First-principles data

Within DFT (r2SCAN), an O atom (bonded to 3 In; to 3 In and 1 Ga without the defect; 2.66 Å from the defect) at an O vacancy (charge +2; the missing O was bonded to 3 In and 1 Ga; nearest metals In at 2.4 Å, Ga at 2.5 Å, In at 2.5 Å, In at 2.6 Å and Ga at 3.3 Å) in amorphous In-Ga oxide (In:Ga = 2:1) (remark: such values missed their lab check; a learned potential made the glass; includes a lasting rearrangement of the glass) is found to have a quadrupole coupling C_Q of ¹⁷O of 4.67 MHz and a field-gradient asymmetry η of 0.31.